First-principles data

| Formula | Space group | System | Method | Remark | Result |
|---|---|---|---|---|---|
| GaRuSc | Cmcm | - | r2SCAN+SOC | - | density of electronic states g(E) within roughly 0.2 eV on either side of the Fermi level 0.310 states/eV per atom |
| GaAg2Y2 | Cmmm | constrained to the Y2Cu2Ga lattice | HSE06 | without LO-TO splitting | highest phonon wavenumber at q = 0 (without LO–TO splitting) 223 cm-1 |
| SnAuTi4C2 | P-6m2 | constrained to the V4AuSnC2 lattice | PBEsol | - | density of electronic states g(E) within roughly 0.2 eV on either side of the Fermi level 0.589 states/eV per atom |
| Al2Ga2BP5 | R3m | - | LDA | - | calculated bandgap 0.90 eV |